Compound & Symmetry & Theory & Result \\
\hline
triclinic Bi$_{3}$NbO$_{7}$ & P$\bar{1}$ & r2SCAN shifted to the HSE06 gap + spin-orbit coupling & index of refraction at 589 nm for light polarized 30° from the c-axis 2.54; refractive index at 589 nm for light polarized at 43° to b 2.58; RI at 589 nm (vibration direction 50° from a) 2.60 \\
Sr3PbSe4 & Pmmm & r2SCAN shifted to the HSE06 gap + spin-orbit coupling & index of refraction for a-polarized light (589 nm) 2.82; refractive index along the b axis at 589 nm 4.21; n$_{c}$(589 nm) 2.77 \\
trigonal AcScMoO$_{6}$ & P312 & r2SCAN shifted to the HSE06 gap & n$_{⊥c}$ (λ = 589 nm) 2.24; n$_{c}$(589 nm) 2.20 \\
orthorhombic TlH$_{2}$SCl & Pmma & r2SCAN shifted to the HSE06 gap + spin-orbit coupling & index of refraction for a-polarized light (589 nm) 2.05; refractive index along the b axis at 589 nm 2.04; n$_{c}$(589 nm) 1.97 \\
layered double perovskite La$_{2}$CuSnO$_{6}$ & - & r2SCAN shifted to the HSE06 gap & n$_{c}$(589 nm) 2.01; index of refraction for a-polarized light (589 nm) 2.23; refractive index along the b axis at 589 nm 2.23 \\
Rb4MoF10 & Cm & r2SCAN shifted to the HSE06 gap & refractive index along a* (λ = 589 nm) 1.52; refractive index along the b axis at 589 nm 1.56; n$_{c}$(589 nm) 1.57 \\
monoclinic CsScP$_{2}$SeS$_{6}$ & C2 & r2SCAN+rVV10 shifted to the HSE06 gap & refractive index along c* at a wavelength of 589 nm 2.22; refractive index along the b axis at 589 nm 2.35; index of refraction for a-polarized light (589 nm) 2.41 \\
triclinic Co$_{2}$Mn$_{3}$Sn(PO$_{4}$)$_{6}$ & P1 & r2SCAN+U shifted to the HSE06 gap & refractive index approximately perpendicular to (001) at a wavelength of 589 nm 1.84; RI at 589 nm (vibration direction 48° from a) 1.88; refractive index at 589 nm for light polarized at 18° to b 1.90 \\
orthorhombic FrMgAuS$_{2}$ & Cmme & r2SCAN+rVV10 shifted to the HSE06 gap & index of refraction for a-polarized light (589 nm) 2.32; refractive index along the b axis at 589 nm 2.24; n$_{c}$(589 nm) 2.35 \\
C11H9NO2Se & P-1 & r2SCAN+rVV10 shifted to the HSE06 gap & index of refraction at 589 nm for light polarized 50° from the c-axis 1.75; refractive index at 589 nm for light polarized at 35° to b 1.83; RI at 589 nm (vibration direction 25° from a) 1.96 \\
triclinic C$_{14}$H$_{15}$ClN$_{2}$O & P$\bar{1}$ & r2SCAN+rVV10 shifted to the HSE06 gap & RI at 589 nm (vibration direction 15° from a) 1.59; refractive index at 589 nm for light polarized at 18° to b 2.18; index of refraction at 589 nm for light polarized 28° from the c-axis 2.23 \\
Ag2Cl2F4Pt & C2/m & r2SCAN shifted to the HSE06 gap & refractive index along the b axis at 589 nm 2.09; index of refraction at 589 nm for light polarized 29° from the c-axis 2.11; RI at 589 nm (vibration direction 20° from a) 2.27 \\
orthorhombic Bi$_{2}$CuScS$_{5}$ & Cmc2$_{1}$ & r2SCAN shifted to the HSE06 gap & index of refraction for a-polarized light (589 nm) 3.51; refractive index along the b axis at 589 nm 3.38; n$_{c}$(589 nm) 3.45 \\
CeAcBeN3 & P21/m & r2SCAN shifted to the HSE06 gap & index of refraction at 589 nm for light polarized 31° from the c-axis 3.12; refractive index along the b axis at 589 nm 3.39; RI at 589 nm (vibration direction 43° from a) 3.45 \\
tetragonal Ag$_{4}$I$_{2}$BrCl & I$\bar{4}$2m & r2SCAN+rVV10 shifted to the HSE06 gap & n$_{⊥c}$ (λ = 589 nm) 2.36; n$_{c}$(589 nm) 2.18 \\
Ag2Cl8NaRh & P-1 & r2SCAN+rVV10 shifted to the HSE06 gap & RI at 589 nm (vibration direction 28° from a) 1.80; refractive index at 589 nm for light polarized at 24° to b 1.99; index of refraction at 589 nm for light polarized 27° from the c-axis 2.02 \\